First-principles data

Task: estimate the DFT-PBE result for ordered Sn₀.₁Si₀.₄Ge₀.₅ in Cm.
Answer: volume 23.5 A^3/atom